Calculated properties

Calculations on ordered K₁.₇₅Na₀.₂₅S [P4̄3m] with PBEsol yield a Hill shear modulus of 9.45 GPa, a Young's modulus (Voigt–Reuss–Hill average) of 24.64 GPa, a highest Gamma-point phonon wavenumber of the calculated cell of 195.9 1/cm, an energy of mixing ΔE_mix (reference states: Na₂S and K₂S, both in space group Fm3̄m) of 17.55 meV/atom, a Poisson's ratio from the Hill-averaged bulk and shear moduli of 0.304 and an aggregate compressional wave velocity VP of 4.257 km/s.